First-principles data

Compound & Space group & Functional & Result \\
\hline
ordered In0.5Ga0.5Al2Bi2P & Cm & DFT-PBEsol & G_VRH 24.58 GPa; modulus of elasticity (Hill average) 63.39 GPa; νH 0.289; longitudinal wave speed cL in a polycrystal 3.782 km s⁻¹; polycrystalline transverse sound velocity 2.059 km s⁻¹; θD from elastic constants 224.1 K \\
In2Al5As4Bi3 & R3m & PET-OMat-S (machine-learned potential) & G_VRH 20.50 GPa; modulus of elasticity (Hill average) 53.47 GPa; c11 71.98 GPa; c12 25.96 GPa; c13 33.48 GPa; c33 82.76 GPa \\
Ge7C & Pmm2 & PET-OMat-S (machine-learned potential) & G_VRH 49.23 GPa; modulus of elasticity (Hill average) 119.2 GPa; νH 0.211; Vickers hardness (empirical model) 7.434 GPa; longitudinal wave speed cL in a polycrystal 5.043 km s⁻¹; polycrystalline transverse sound velocity 3.052 km s⁻¹ \\
Cs2CaSnO4 & P1 & SevenNet-l3i5 (machine-learned potential) & G_VRH 32.79 GPa; modulus of elasticity (Hill average) 84.16 GPa; maximum zone-centre phonon frequency ω_max of the modelled cell 506.9 cm⁻¹; energy relative to the ordered P2/m structure 2.511 meV atom⁻¹; νH 0.283; longitudinal wave speed cL in a polycrystal 4.410 km s⁻¹ \\
Mn5Fe & Cm & PET-OMat-S (machine-learned potential) & G_VRH 98.35 GPa; modulus of elasticity (Hill average) 250.8 GPa; νH 0.275; longitudinal wave speed cL in a polycrystal 6.070 km s⁻¹; polycrystalline transverse sound velocity 3.380 km s⁻¹; θD from elastic constants 509.7 K \\
Zr2ZnC & P6_3/mmc & PET-MAD-S 1.6 (machine-learned potential) & G_VRH 63.77 GPa; modulus of elasticity (Hill average) 160.9 GPa; c11 242.5 GPa; c12 66.03 GPa; c13 52.26 GPa; c33 193.0 GPa \\
LiZrCoSi & F-43m & MACE-MPA-0+D3(BJ) (machine-learned potential) & G_VRH 111.5 GPa; modulus of elasticity (Hill average) 281.1 GPa; c11 326.6 GPa; c12 130.0 GPa; c44 121.3 GPa; νH 0.261 \\
Cs2MgPb & Cmcm & MACE-MPA-0 (machine-learned potential) & G_VRH 6.59 GPa; modulus of elasticity (Hill average) 16.66 GPa; νH 0.263; longitudinal wave speed cL in a polycrystal 2.217 km s⁻¹; polycrystalline transverse sound velocity 1.257 km s⁻¹; θD from elastic constants 113.3 K \\
ordered TiS0.5Se0.5Te & R3m & r²SCAN+rVV10 & G_VRH 22.80 GPa; modulus of elasticity (Hill average) 56.71 GPa; c11 117.4 GPa; c12 37.16 GPa; c13 9.68 GPa \\
Cs2Cu2ZrTe4 & P1 & PET-OMAD-S (machine-learned potential) & G_VRH 7.91 GPa; modulus of elasticity (Hill average) 20.24 GPa; maximum zone-centre phonon frequency ω_max of the modelled cell 252.8 cm⁻¹; energy relative to the C222 ordering with 100% unlike pairs 113.2 meV atom⁻¹; νH 0.279; longitudinal wave speed cL in a polycrystal 2.168 km s⁻¹ \\
Sn2Ge2SSe3 & Cmmm & PET-OMat-S (machine-learned potential) & G_VRH 26.89 GPa; modulus of elasticity (Hill average) 68.15 GPa; νH 0.267; longitudinal wave speed cL in a polycrystal 3.930 km s⁻¹; polycrystalline transverse sound velocity 2.214 km s⁻¹; θD from elastic constants 251.9 K \\
Li2Pb2Se3 & C2/m & DFT-r2SCAN & G_VRH 16.02 GPa; modulus of elasticity (Hill average) 39.09 GPa; νH 0.220; longitudinal wave speed cL in a polycrystal 2.710 km s⁻¹; polycrystalline transverse sound velocity 1.624 km s⁻¹ \\